DFT results

[HSE06 hybrid DFT] GaN, interstitial W atom (W(i)), in its lowest form at each charge (remark: it may have changed its form; not checked against measurements): transition level above the valence band top at -2% biaxial strain in the (001) plane (+4/+3) = 0.830 eV
[HSE06 hybrid DFT] ZnGaInO4 in #10, complex of a missing In atom and a N dopant on an O site (v(In)–N(O)), with its cations ordered, in its lowest form at each charge (remark: the supercell may bias an open shell's anisotropy; its two charges lie on unlike sites or axes; it may have changed its form; a charge isn't stable at this strain; not checked against measurements): transition level above the valence band top at -2% biaxial strain in the (001) plane (+1/0) = 2.415 eV
[HSE06 hybrid DFT] AlN, C dopant on a N site (C(N)), in its lowest form at each charge (remark: it may have changed its form; not checked against measurements): transition level above the valence band top at -2% biaxial strain in the (001) plane (+1/0) = 0.906 eV